wurtzite GaN with In on 8.33% of the cation sites, (0001) film at +2% biaxial strain, one quasi-random Ga44In4N48 cell, uniform polarization reversal through the layered hexagonal structure; HSE06 on r2SCAN+rVV10 geometries; theoretical band-gap energy (at the transition state) 2.7 eV
hydroxylated α-Al₂O₃(0001) with a bridging OH density of 15.3 nm⁻², band of the Al-O stretch of OH bonded to two Al (one mode per cell) at the reacting site after the step O-H* + SiMe3Cl → O-SiMe3* + HCl, 1.4 nm² per periodic cell; HSE06-D3(BJ) (remark: the product may have lower forms); mean length of the bonds involved in the stretch 1.805 angstrom